- Mo5Ge3 (space group I4/mcm): DFT-r2SCAN E_f -0.10 eV per atom
- alpha-ThSi2-type lanthanum disilicide (space group #141): DFT-r2SCAN E_f -0.70 eV per atom; vs experiment: formation enthalpy -183 kJ/mol (298 K)
- YNMO (space group #14): r2SCAN+U E_f -2.87 eV per atom
- YZnGa (space group #194): DFT-r2SCAN E_f -0.65 eV per atom
- Rb2Ag2SnTe4 (space group #72): r2SCAN+rVV10 E_f -0.60 eV per atom
- Cd2SiS4 (space group #82): DFT-HSE06 E_f -0.74 eV per atom
- Pr2AgAu (space group #11): DFT-r2SCAN E_f -0.57 eV per atom
- Mg2Ti3O8 (space group P63mc): DFT-r2SCAN E_f -3.23 eV per atom
- SrNi2Ge (space group #194): r2SCAN+rVV10 E_f -0.41 eV per atom
- SrCaCu(PO4)2 (space group #2): r2SCAN+U E_f -2.74 eV per atom
- Ba2UN3 (space group #67): DFT-r2SCAN E_f -1.18 eV per atom
- LiRhS2 (space group R-3m): DFT-r2SCAN E_f -0.92 eV per atom